Calculated properties

| compound | space group | functional | volume per atom [Å³/atom] |
|---|---|---|---|
| Pt$_{4}$NiHg | No. 123 | SevenNet-0 (machine-learned potential) | 15.8 |
| RuCu$_{5}$ | No. 65 | r2SCAN | 11.9 |